First-principles data

Compound, Symmetry, System, Theory, Remark, Theoretical lowest direct bandgap [eV]
Pt1 S8 Sn2 Ti1, Cm, at the lattice parameters of TiSn2PtSe8, SCAN+rVV10, doubtful: the gap is so narrow that the bands may be crossed or inverted, 0.271
C5H4N2O3Se2, P-1, under 6 GPa, HSE06+D3, -, 2.905